Calculated properties

According to DD-PBE0 on r2SCAN geometries, Ag interstitial in a-LaAlO3 (charge state q = -1, electron chemical potential at midgap, average over the cells' most stable sites) (remark: not checked against measurements; a learned potential made the glass) has a solution energy (atomic Ag reference) of 1.34 eV. According to RPBE on r2SCAN geometries, the Cd_Al defect in intermetallic TiAl3 (space group I4/mmm) (most stable of the symmetry-inequivalent sites, chemical-potential limits from the pure elements or the onset of spontaneous vacancies, other compounds neglected) (remark: not checked against measurements) has a Cd impurity formation energy in the Ti-rich limit, referenced to bulk Cd of 0.64 eV and a Cd impurity formation energy in the Al-rich limit, referenced to bulk Cd of 1.16 eV. According to r2SCAN meta-GGA, the Ti_Ni defect in nickel silicide Ni2Si (space group Pnma) (most favorable crystallographically distinct site) (remark: not checked against measurements) has a solution energy of Ti relative to bulk Ti and bulk Ni of 0.25 eV. At the r2SCAN meta-GGA level, the Os_Si defect in ruthenium silicide RuSi (space group Pm-3m) (remark: not checked against measurements; may not be converged with the cell's size) shows a solution energy of Os relative to bulk Os and bulk Si of 3.95 eV. According to r2SCAN meta-GGA, the K_Al defect in intermetallic RhAl (space group Pm-3m) (remark: not checked against measurements) has a solution energy of K relative to bulk K and bulk Al of 5.70 eV. According to PBE0-D3(BJ) on r2SCAN+rVV10 geometries, one HCl molecule in amorphous SiO2 of ordinary density, built by bond switching (at one cell's lowest site, centred 3.18 Å from the nearest atom of the undisturbed glass, closest contact H to O 1.93 Å) (remark: not checked against measurements; the glass is a bond-switching model) has a gas insertion energy E_ins (w.r.t. the free gas, negative for binding) of -0.43 eV. At the PBEsol on r2SCAN geometries level, the Sn_W defect in tungsten carbide WC (space group P-6m2) (Δμ_i ≤ 0 and vacancy E_f ≥ 0 as the only bounds on the rich limits, no limits from other compounds) (remark: not checked against measurements) shows a Sn impurity formation energy in the W-rich limit, referenced to bulk Sn of 5.89 eV and a Sn impurity formation energy in the C-rich limit, referenced to bulk Sn of 5.39 eV. According to PBEsol on r2SCAN geometries, Na on Au's site in AuAl2 (space group Fm-3m) (remark: not checked against measurements) has a solution energy of Na relative to bulk Na and bulk Au of 4.37 eV. At the RPBE on r2SCAN geometries level, the K_Ni defect in nickel silicide NiSi (space group Pnma) (remark: not checked against measurements) shows a solution energy of K relative to bulk K and bulk Ni of 7.03 eV. According to PBEsol on r2SCAN geometries, Be interstitial in carbon-doped oxide (SiCOH) with CH3:Si = 2:3 (total cell charge 0, mean over cells of the lowest-energy site) (remark: not checked against measurements; the glass is a bond-switching model) has an E_sol vs. bulk Be of 0.99 eV and a solution energy (atomic Be reference) of -2.99 eV. At the optB86b-vdW on r2SCAN geometries level, Ti on Ni's site in Ni2Al3 (space group P-3m1) (rich limits set by the pure elements or spontaneous vacancies, ignoring other compounds) (remark: not checked against measurements) shows a Ti impurity formation energy in the Ni-rich limit, referenced to bulk Ti of 2.89 eV and a Ti impurity formation energy in the Al-rich limit, referenced to bulk Ti of 1.35 eV. According to PBEsol on r2SCAN geometries, Ir interstitial in a-SiBCN with 8% H (charge state q = +1, electron chemical potential at midgap, average over the cells' most stable sites) (remark: not checked against measurements; the glass is a bond-switching model; the guest binds to a flaw of the glass in some cells; an electronic state is unsure; the glass settled further in some cells) has an E_sol vs. bulk Ir of 0.13 eV and a solution energy (atomic Ir reference) of -8.25 eV. According to PBEsol on r2SCAN geometries, the Pd_N defect in tungsten nitride WN (space group Pm-3m) (remark: not checked against measurements) has a Pd impurity formation energy, referenced to bulk Pd and N2 of 4.08 eV. At the PBEsol on r2SCAN geometries level, the Nb_Ti defect in titanium silicide Ti5Si3 (space group P63/mcm) (most favorable crystallographically distinct site) (remark: not checked against measurements) shows a solution energy of Nb relative to bulk Nb and bulk Ti of 0.24 eV. At the optB86b-vdW on r2SCAN geometries level, the Rh_i defect in molybdenum nitride MoN (space group Pnma) (remark: not checked against measurements; the perfect host can distort, which makes this less sure) shows a Rh defect formation energy (reference: elemental bulk Rh) of 7.19 eV. According to RPBE on rescaled r2SCAN geometries, the C_i defect in vanadium silicide VSi2 (space group P6222) (energetically preferred site, surrounded by 4 Si and 4 V, C chemical potential from diamond) (remark: not checked against measurements) has a solution energy without ZPE correction of 2.73 eV. At the r2SCAN meta-GGA level, La interstitial in a-Zr2Al2O7 (charge state q = +3, electron chemical potential at midgap, average over the cells' most stable sites) (remark: not checked against measurements; a learned potential made the glass) shows an E_sol vs. bulk La of -4.52 eV and a solution energy (atomic La reference) of -8.45 eV. At the RPBE on r2SCAN geometries level, the Ir_Ta defect in tantalum nitride TaN (space group P-6m2) (Δμ_i ≤ 0 and vacancy E_f ≥ 0 as the only bounds on the rich limits, no limits from other compounds) (remark: not checked against measurements; may not be converged with the cell's size) shows an Ir impurity formation energy in the Ta-rich limit, referenced to bulk Ir of 4.64 eV and an Ir impurity formation energy in the N-rich limit, referenced to bulk Ir of 2.75 eV. According to RPBE on r2SCAN geometries, the Hf_Si defect in nickel silicide NiSi2 (space group Fm-3m) (remark: not checked against measurements) has a solution energy of Hf relative to bulk Hf and bulk Si of 0.10 eV. According to PBEsol on r2SCAN geometries, the Pt_Ta defect in titanium tantalum nitride TiTaN2 (space group I41/amd) (chemically ordered alloy) (remark: not checked against measurements) has a solution energy of Pt relative to bulk Pt and bulk Ta of 5.08 eV. According to r2SCAN meta-GGA, N bound to a monovacancy in Ag (space group Fm-3m) (relative to the vacancy-free host, N adjacent to 5 Ag, NH3 as N source and H2 as by-product) (remark: not checked against measurements; a site further from the vacancy may bind it more) has a solution energy without ZPE correction of 4.89 eV and a dissolution energy including zero-point vibrational energy of 4.43 eV. At the r2SCAN meta-GGA level, the Ag_i defect in niobium carbide NbC (space group Fm-3m) (remark: not checked against measurements; it pushes an atom of C off its site) shows an Ag defect formation energy (reference: elemental bulk Ag) of 8.97 eV. According to r2SCAN meta-GGA, the Li_i defect in molybdenum silicide Mo3Si (space group Pm-3n) (remark: not checked against measurements) has a Li defect formation energy (reference: elemental bulk Li) of 5.22 eV. According to r2SCAN+rVV10 on r2SCAN geometries, Rh interstitial in a-GeO2 (charge state q = +3, electron chemical potential at midgap, average over the cells' most stable sites) (remark: not checked against measurements; a learned potential made the glass) has an E_sol vs. bulk Rh of 4.01 eV and a solution energy (atomic Rh reference) of -1.78 eV. According to PBEsol on r2SCAN geometries, Zn on Hf's site in HfB2 (space group P6/mmm) (remark: not checked against measurements; may not be converged with the cell's size) has a solution energy of Zn relative to bulk Zn and bulk Hf of 4.73 eV. At the r2SCAN meta-GGA level, interstitial I in TiAlN2 (space group I41/amd) (most stable site, I takes a site of N and pushes that atom out, I next to 3 Al and 3 Ti and 11 N, host N displaced off the lattice sites, I taken from I2 gas) (remark: not checked against measurements; the small cell strains the interstitial, raising its energy) shows a solution energy without ZPE correction of 14.58 eV and a dissolution energy including zero-point vibrational energy of 14.62 eV. At the r2SCAN+rVV10 on r2SCAN geometries level, interstitial Ge in H-free amorphous SiOC at 9% C (charge state q = +2, electron chemical potential at midgap, average over the cells' most stable sites) (remark: not checked against measurements; the glass is a bond-switching model) shows an E_sol vs. bulk Ge of 2.80 eV and a solution energy (atomic Ge reference) of -1.25 eV. At the optB86b-vdW on r2SCAN geometries level, the Nb_i defect in tantalum silicide TaSi2 (space group P6222) (remark: not checked against measurements) shows a Nb defect formation energy (reference: elemental bulk Nb) of 5.19 eV. At the PBEsol on r2SCAN geometries level, the Ga_i defect in tantalum carbide Ta2C (space group P-3m1) (remark: not checked against measurements; it pushes an atom of C off its site) shows a Ga defect formation energy (reference: elemental bulk Ga) of 4.48 eV. According to r2SCAN meta-GGA, Ru interstitial in a-SrTiO3 (charge state q = +4, electron chemical potential at midgap, average over the cells' most stable sites) (remark: not checked against measurements; a learned potential made the glass) has an E_sol vs. bulk Ru of 2.68 eV and a solution energy (atomic Ru reference) of -3.59 eV. At the PBEsol on r2SCAN geometries level, the Al_Si defect in iridium silicide IrSi (space group Pnma) (Δμ_i ≤ 0 and vacancy E_f ≥ 0 as the only bounds on the rich limits, no limits from other compounds) (remark: not checked against measurements) shows an Al impurity formation energy in the Ir-rich limit, referenced to bulk Al of -1.11 eV and an Al impurity formation energy in the Si-rich limit, referenced to bulk Al of 0.35 eV. At the r2SCAN meta-GGA level, N bound to the Ru vacancy in intermetallic RuTi (space group Pm-3m) (N neighboring 1 Ru and 4 Ti, vacancy creation included, reference states: N2(g) for added N, elemental ruthenium for removed Ru) (remark: not checked against measurements) shows a solution energy without ZPE correction of 0.94 eV and a dissolution energy including zero-point vibrational energy of 0.97 eV.